DFT results

Formula & Case & Theory & Remark & Result \\
\hline
polar Pca2₁ phase of ZrO$_2$ with 6.25 cat.% Ce & film constrained in plane to the (001) net of the polar phase, biaxially strained by -3%, own lowest-energy orientation, alloy modeled by one Zr$_{30}$Ce$_2$O$_{64}$ SQS & HSE06 on r2SCAN+rVV10 geometries & not checked against measurements & top of the occupied states relative to that of the polar orthorhombic Pca2_1 film, anion-aligned -0.10 eV; conduction-band-minimum shift from the polar Pca21 film's value, anion-aligned -0.13 eV \\
the gas-phase dissociative electron attachment e⁻ + SiFClI → SiFCl⁻ + I & - & ωB97M-V//ωB97X-D3(BJ) & not checked against measurements & thermochemical threshold E$_{th}$(0 K) 0.40 eV \\
CH3C(C)CHC adsorbed on Ru(0001) & - & RPBE//rev-vdW-DF2 & the same calculation in rev-vdW-DF2 missed its lab check & formation energy relative to CH$_4$(g) and H$_2$(g) 5.48 eV \\
solid Zn(hfac)2 & molecular solid, space group C2/c, 4 f.u. per primitive cell, ordered approximation to the disordered crystal & PBE0-D4//rev-vdW-DF2 & the same calculation in rev-vdW-DF2 missed its lab check on differences between like compounds & static-lattice sublimation energy 98.1 kJ/mol; molar enthalpy of sublimation at T = 298 K 92.4 kJ/mol; D4 vdW part of the vibrationless sublimation energy 110.4 kJ/mol \\